PET-OMat-S (machine-learned potential) run on MgCe (Pm-3m), +2.4% strain along [001], no Poisson relaxation finished: lowest optical phonon at the zone centre (negative if imaginary) = 209.4 cm⁻¹
SevenNet-0 (machine-learned potential) run on SnGe2Si3N8 (C2) finished: elastic Debye temperature = 646.7 K